r2SCAN molecular dynamics predicts that one impact of a neutral 5 eV H atom on bare (0001) surface of β-Si3N4 in a reconstructed form (impinging along the normal, 0.1 Å from the highest Si atom, its line 0.10 Å from an Si 0.6 Å down from the top and 1.66 Å from an N at the top, 0 K slab) (remark: one trajectory, not a mean) has a maximum depth d_max of H below the topmost host atom (negative above it) of -0.40 Å, a nearest approach of the impinging particle to any nitrogen atom of 1.73 Å, a nearest approach of the impinging particle to any silicon atom of 1.02 Å, a max. recoil KE of any Si slab atom of 0.39 eV and a max. recoil KE of any N slab atom of 0.09 eV.